Calculated properties

compound; symmetry; case; method; result
Ca₃Ir₄Si₄; I4̄3m; -; r²SCAN; "pressure coefficient dω/dp of the highest optical phonon 7.1 cm-1/GPa; mode Grüneisen parameter of the highest-frequency phonon 2.19; minimum mode Grüneisen parameter γ_min (ω ≥ 50 cm-1) 1.0; bulk modulus 144 GPa"
As₂CaSr₂; Ibam; valence-band holes; r2SCAN+SOC; "Seebeck coefficient α for a doping density of 1e+18/cm³ at 300 K 480 μV K⁻¹; Seebeck coefficient α for a doping density of 1e+19/cm³ at 300 K 286 μV K⁻¹; Seebeck coefficient α for a doping density of 1e+20/cm³ at 300 K 123 μV K⁻¹; Seebeck coefficient α for a doping density of 1e+21/cm³ at 300 K 59 μV K⁻¹"
CoRu₃; P6̄m2; -; r²SCAN; "αa (300 K) 7.6 ×10⁻⁶ K⁻¹; αb (300 K) 7.6 ×10⁻⁶ K⁻¹; c-axis CTE at 300 K 10.4 ×10⁻⁶ K⁻¹"
MnO₆Pt₂; P3̄1m; -; r2SCAN and HSE06; static relative permittivity 20.4
Cu₂O₃Sr; Cmmm; at 600 K; r²SCAN; "median group velocity vg of the heat carriers in the most thermally resistive direction 1.9 km/s; median τ of heat-carrying phonons along the direction of lowest κ 3.1 ps"
Cs₂Pt₃Se₄; Fmmm; -; r2SCAN and r2SCAN+rVV10; static relative permittivity 9.0
La₅O₁₂Y₃; I2₁2₁2₁; -; r²SCAN; "root-mean-square displacement of lanthanum atoms along a at 298 K 0.069 angstrom; La rms displacement from equilibrium along b, ⟨u_b²⟩^(1/2), at 298 K 0.069 angstrom; square root of the c-axis mean-square displacement (MSD) of La at 298 K 0.070 angstrom; root-mean-square displacement of yttrium atoms along a at 298 K 0.070 angstrom; Y rms displacement from equilibrium along b, ⟨u_b²⟩^(1/2), at 298 K 0.070 angstrom; square root of the c-axis mean-square displacement (MSD) of Y at 298 K 0.068 angstrom"
Co₄Ga; I4/m; -; GGA-PBEsol; "plasma frequency of the majority-spin carriers 4.6 eV; majority-spin DOS at EF 0.22 per eV per atom; λ (majority spin) 0.14; majority-spin transport electron-phonon coupling constant 0.16; ħω_p (minority spin) 2.3 eV; Fermi-level DOS of minority-spin electrons 1.35 per eV per atom"